Crystal	Symmetry	Theory	Result	experimental value
triclinic VS₂Br₂	P1̄, No. 2	Boltzmann equation in r2SCAN+rVV10	relative coherence contribution to the lattice thermal conductivity at room temperature (BTE, r2SCAN) 2.46 %; ⟨Γ/ω⟩ (phonon BTE, r2SCAN, 300 K) 2.22 %	-
AgGaGeS4	P1	Boltzmann equation in r2SCAN	relative coherence contribution to the lattice thermal conductivity at room temperature (BTE, r2SCAN) 59.40 %; lattice thermal conductivity anisotropy ratio κ_max/κ_min at room temperature (BTE, r2SCAN) 1.61; 300 K lattice thermal conductivity (LTC) in the lowest-κ direction from r2SCAN Boltzmann transport calculations 0.28 W m-1 K-1; ⟨Γ/ω⟩ (phonon BTE, r2SCAN, 300 K) 6.42 %; orientation-averaged phonon thermal conductivity at room temperature from r²SCAN Boltzmann transport calculations 0.38 W m-1 K-1	AgGaGeS4 (Fdd2): thermal conductivity 0.399 W/(m K) (single crystal, 298 K)